Computed values

TaMn2Fe5 (No. 139) was studied in r²SCAN (remark: elastically unstable), where its D_calc equals 9.13 g/cm3.

Sc3MnCo8 (No. 160) was studied in r²SCAN, where its D_calc equals 6.85 g/cm3.

Within r2SCAN+rVV10, Fr2Pd3US6 (No. 69) is found to have a D_calc of 6.17 g/cm3 and a ΔEf with SOC of -1.129 eV per atom.

Within r2SCAN+rVV10, C6H8N2NiO4S (No. 63) is found to have a D_calc of 2.34 g/cm3.

Within r²SCAN, Zn7Al5 (C2/m) is found to have a D_calc of 5.14 g/cm3.

Within r²SCAN, KBaVO4 (No. 62) (remark: elastically unstable) is found to have a D_calc of 4.07 g/cm3.

Within r²SCAN, ordered In0.5Ga0.5Sn (No. 123) (remark: elastically unstable) is found to have a D_calc of 6.99 g/cm3.

Rb4MnS4 (No. 137) was studied in r2SCAN+rVV10, where its D_calc equals 3.08 g/cm3.

Within r²SCAN, Ba2IrAu3Sn4 (No. 115) is found to have a D_calc of 9.95 g/cm3.

AgScS2 (No. 166) was studied in r²SCAN, where its D_calc equals 3.92 g/cm3.

Ag6CuF8 (No. 12) was studied in r²SCAN, where its D_calc equals 6.73 g/cm3.

In6GaBi2 (No. 12) was studied in r2SCAN+rVV10, where its D_calc equals 8.01 g/cm3.

Pd2AuIn2 (P4/mbm) was studied in r²SCAN (remark: elastically unstable), where its D_calc equals 11.7 g/cm3.

LaPdGa2Ge (Imm2) was studied in r²SCAN, where its D_calc equals 7.76 g/cm3.

Sr2Cu3As4 (No. 115) was studied in r²SCAN, where its D_calc equals 6.09 g/cm3.

Within r²SCAN, La2MgNi3Sb4 (P-4m2) is found to have a D_calc of 7.42 g/cm3.

Sr2MnTeO6 (No. 87) was studied in r2SCAN+U, where its D_calc equals 5.79 g/cm3.

Within r²SCAN, Ba2Ca3Zn2 (No. 65) is found to have a D_calc of 3.35 g/cm3.

CoAlTeO6 (No. 15) was studied in r2SCAN+U, where its D_calc equals 5.65 g/cm3.

NiAlF5 (No. 71) was studied in r2SCAN+U, where its D_calc equals 3.78 g/cm3.

C15H24N2O4 (No. 1) was studied in r2SCAN+rVV10, where its D_calc equals 1.37 g/cm3.

Within r2SCAN+U, CsFeCl3·2H2O (No. 54) is found to have a D_calc of 2.96 g/cm3.

Within r2SCAN+rVV10, B2 LaAs (remark: elastically unstable) is found to have a D_calc of 6.87 g/cm3.

Sr2Pt4Ga3Ge (P-4m2) was studied in r²SCAN (remark: elastically unstable), where its D_calc equals 10.4 g/cm3.

Within r²SCAN, Mg4Zn2Al (No. 166) (remark: elastically unstable) is found to have a D_calc of 3.11 g/cm3.

BiAsO4 (No. 63) was studied in r²SCAN, where its D_calc equals 6.54 g/cm3. When BiAsO4 (monoclinic, P21/c) is measured, the density is 7.14 g/cm³ (298 K).

NiCrTeO6 (P-31c) was studied in r2SCAN+U, where its D_calc equals 5.82 g/cm3.

Within r²SCAN, AgP2O6 (No. 63) is found to have a D_calc of 3.89 g/cm3.

Within r2SCAN+rVV10, CaAu2GeS4 (No. 23) (remark: elastically unstable) is found to have a D_calc of 5.72 g/cm3.

Within r²SCAN, La8CoRh3 (No. 166) is found to have a D_calc of 6.48 g/cm3.

Within r²SCAN, V12RhAl3 (No. 47) is found to have a D_calc of 6.09 g/cm3.

URu4B4 (No. 142) was studied in r²SCAN, where its D_calc equals 10.9 g/cm3.